Simulation summary

DFT-r2SCAN predicts that Co3Sc2Ge (P63/mmc) has a V/N of 14.4 A^3/atom.
DFT-r2SCAN predicts that Cd12As7Te2 (C2/m) has a computed VBM–CBM gap of 0.00 eV.
DFT-r2SCAN gives Nb8Mn3LiO16 (P2) (remark: the magnetic order is undecided) a maximum local magnetic moment of 4.17 Bohr magnetons, a saturation magnetization of 0.52 T, a magnitude of the spin polarisation of the Fermi-level density of states of 12 % and an energy of the lowest non-ferromagnetic order relative to the ferromagnetic state of -0.3 meV per magnetic atom.
DFT-r2SCAN gives AgSi2H2Br (P21/m) a formation enthalpy of -0.07 eV atom⁻¹.
DFT-HSE06 gives CaGeN2 (P3m1) a computed direct band gap of 1.05 eV, a computed electronic band gap E_g with SOC included of 1.05 eV, a volumetric mass density of 4.42 g/cm3 and an energy relative to competing phases of 381 meV/atom.
DFT-HSE06 gives Al5H6C3(PO4)5 (P21) a formation enthalpy of -2.17 eV atom⁻¹.
rev-vdW-DF2 predicts that MgTe (Pnma) has an energy relative to competing phases of 57 meV/atom.
DFT-r2SCAN gives the (331) surface plane of ordered Ga0.5Al0.5N (F-43m) (remark: may be polar) a γ_surf of 2.83 J m⁻².
r2SCAN+U predicts that NaCa6O8 (P4/nmm) has a V/N of 13.4 A^3/atom.
r2SCAN+rVV10 gives PdAuSi (P-62m) a V/N of 15.2 A^3/atom.
DFT-HSE06 predicts that Mg9Sb2PN3 (P4/mmm) has a computed direct band gap of 1.77 eV.
r2SCAN+rVV10 predicts that RuBa2H6 (Fm-3m) has a formation enthalpy of -0.68 eV atom⁻¹.